When Mn substituting for Ga in wurtzite GaN [P6₃mc] (spin-3/2 center with charge +1, near-Cs symmetry) is calculated with DD-PBE0 on HSE06 geometries, the total spin population on the Ga atoms is 0.11 electrons, the total spin population on the Mn atoms is 2.99 electrons and the total spin population on the N atoms is -0.10 electrons.